DFT results

We ran r2SCAN+rVV10 on Sb1 Se3 Sn2 Y6 (C2/m, monoclinic) and found that its DOS at EF with SOC is 0.22 per eV per atom.
We ran r²SCAN on Ba2Sr6Ir (Fm-3m) and found that its DOS at EF with SOC is 0.80 per eV per atom.
We ran r²SCAN on HfCoAl2 (Cmcm) and found that its DOS at EF with SOC is 0.45 per eV per atom and its atomization energy per atom with SOC is 4.97 eV per atom.
When the La-Au-Al compound LaAu2Al5 (Immm, orthorhombic) is calculated with r²SCAN, the DOS at EF with SOC is 0.31 per eV per atom.
When B2 C1 Ir2 Y1 (I4/mmm, tetragonal) is calculated with r²SCAN, the DOS at EF with SOC is 0.34 per eV per atom and the atomization energy per atom with SOC is 6.77 eV per atom.
We ran r²SCAN on the Hf-Fe-Rh compound Hf6FeRh5 (Cmmm, orthorhombic) and found that its DOS at EF with SOC is 0.69 per eV per atom and its atomization energy per atom with SOC is 6.36 eV per atom.
When the Sc-Pt-Al compound ScPtAl5 (P4/mmm, tetragonal) is calculated with r²SCAN, the DOS at EF with SOC is 0.30 per eV per atom and the atomization energy per atom with SOC is 4.54 eV per atom.
When the lithium dysprosium antimonide Li3DySb2 (P-3m1, trigonal) is calculated with r²SCAN, the DOS at EF with SOC is 0.02 per eV per atom.
We ran r²SCAN on the hafnium zinc arsenide Hf6ZnAs2 (P-62m, hexagonal) and found that its DOS at EF with SOC is 0.36 per eV per atom.
We ran r²SCAN on the vanadium gold carbide V4AuC3 (P6_3/mmc, hexagonal) and found that its DOS at EF with SOC is 0.56 per eV per atom.
When the Pd-Cu-Au compound Pd7Cu2Au3 (Fmmm, orthorhombic) is calculated with r²SCAN, the DOS at EF with SOC is 0.64 per eV per atom.
We ran r2SCAN+rVV10 on SrPtSb (P63/mmc) and found that its DOS at EF with SOC is 0.79 per eV per atom.
When Sb1 Si2 Y5 (I4/mcm, tetragonal) is calculated with r²SCAN, the DOS at EF with SOC is 0.71 per eV per atom.
We ran r²SCAN on the Fe-Hf-Al compound Fe2HfAl (Fm-3m, cubic) and found that its DOS at EF with SOC is 0.91 per eV per atom and its atomization energy per atom with SOC is 4.88 eV per atom.
When the hafnium chromium aluminum germanide Hf3CrAl3Ge2 (P-62m, hexagonal) is calculated with r²SCAN, the DOS at EF with SOC is 0.62 per eV per atom.
We ran r2SCAN+rVV10 on ordered La2SbTe0.5S0.5 (Imma, orthorhombic) and found that its DOS at EF with SOC is 0.40 per eV per atom.